First-principles data

Calculations on cyclo[CH(SiI2)CHCHCHCH](ads) → Cp(ads) + SiI2(ads) on NiSi(010) with Ni/Si termination (b < a < c setting) with rev-vdW-DF2 (remark: the barrier may be far too high, as the path may not begin at the reactant's lowest pose) yield a silicon-carbon distance in the activated complex (bond being broken) of 2.42 Å, a ν_imag of the transition state (magnitude, slab frozen) of 234 1/cm, a net adsorbate charge at the transition state from Bader analysis of -1.45 e and a change in forward activation energy on including zero-point energy of -0.07 eV.